DFT results

* MgSn(BO3)2 (space group R-3): AMSET without the carriers' screening of phonons (r2SCAN's bands fitted to HSE06's, with spin-orbit coupling) relative contribution of polar optical phonons to electron scattering in the pure crystal at 900 K 97 %, ratio of the maximum n-type power factor along the best axis to the worst-axis power factor at the same carrier concentration (AMSET, 900 K) 6.5, maximum n-type power factor along the best axis at 900 K (AMSET) 2.8 μW/(cm K²), electron conductivity σ<sub>n</sub> at 900 K (10¹⁹ electrons/cm³, AMSET) 5 S/cm, electron drift mobility μ computed using AMSET at a carrier density of 10¹⁹ cm⁻³ and 900 K 3 cm²/(V s)
* cerium hafnium oxide CeHf<sub>3</sub>O<sub>8</sub> (space group P1): r²SCAN magnetic moment per atom 0.0 μB/atom
* thallium zinc gallium oxide TlZn<sub>3</sub>GaO<sub>6</sub> (space group R3m): r²SCAN κ<sub>L</sub> along the highest-κ direction at 300 K (r2SCAN, BTE) 19.71 W m⁻¹ K⁻¹
* FeSrSbO<sub>5</sub> (space group C2/c): HSE largest local moment 3.81 μ_B, net magnetization 0.00 T, energy of the lowest non-ferromagnetic order relative to the ferromagnetic state -16 meV per magnetic atom
* lanthanum molybdenum oxide LaMoO<sub>4</sub> (space group P2<sub>1</sub>/c): r²SCAN magnetic moment per atom 0.0 μB/atom
* Cd<sub>2</sub>OTe (space group I-42d): HSE06+D3 calculated smallest valence-to-conduction band separation at the same k-point 0.74 eV, calculated energy gap including spin-orbit interaction 0.52 eV, density 6.68 g/cm³, energy above the lowest-energy combination of other phases 113 meV per atom
* SnV6O12 (space group P-1): r2SCAN+U formation energy -2.4 eV per atom
* barium tin nitride Ba<sub>3</sub>SnN (space group P2<sub>1</sub>/c): r2SCANh cell volume per atom 34 Å³ per atom
* SiTe<sub>2</sub> (space group I-42d): HSE06+D3 calculated smallest valence-to-conduction band separation at the same k-point 1.70 eV, calculated energy gap including spin-orbit interaction 1.03 eV, density 5.12 g/cm³, energy above the lowest-energy combination of other phases 12 meV per atom; vs observed: SiTe2 (CdI2 type, P-3m1): density = 4.39 g/cm³ (pycnometry)
* hcp Sc (space group P63/mmc): r2SCAN+rVV10 density 3.02 g/cm³, energy above the lowest-energy combination of other phases -1 meV per atom, atomisation energy per atom 4.21 eV per atom, DOS at the Fermi level 0.83 per eV per atom; vs observed: density = 2.989 g/cm³ (hexagonal), cohesive energy = 93 kcal/mol (heat of atomization)
* intermetallic YZr<sub>3</sub>Al<sub>8</sub> (space group P3m1): r²SCAN formation energy -0.6 eV per atom
* copper mercury selenide CuHgSe<sub>2</sub> (space group I-42d): HSE formation energy -0.2 eV per atom
* calcium titanium oxide CaTi<sub>4</sub>O<sub>9</sub> (space group P4/n): Boltzmann equation in r2SCAN ratio of coherence conductivity κ<sub>c</sub> to total lattice thermal conductivity κ<sub>L</sub> at 300 K (BTE with the r2SCAN functional) 11.01 %, lattice thermal conductivity anisotropy ratio κ<sub>max</sub>/κ<sub>min</sub> at 300 K (BTE, r2SCAN) 1.51, worst-direction phonon thermal conductivity k<sub>ph</sub> at 300 K (Boltzmann transport, r2SCAN) 4.08 W m⁻¹ K⁻¹, average phonon linewidth-to-frequency ratio at 300 K from the Boltzmann transport equation with r2SCAN 1.46 %, average lattice thermal conductivity at 300 K (r2SCAN) 5.46 W m⁻¹ K⁻¹
* YPdAl (space group Pnma): isotropic Eliashberg theory in r2SCAN isotropic Eliashberg T<sub>c</sub> 0.1 K
* lithium phosphide Li<sub>3</sub>P (space group P6<sub>3</sub>/mmc): HSE06+D3 formation energy -0.9 eV per atom
* Li<sub>2</sub>CsBS<sub>3</sub> (space group Pnma): r²SCAN formation energy -1.2 eV per atom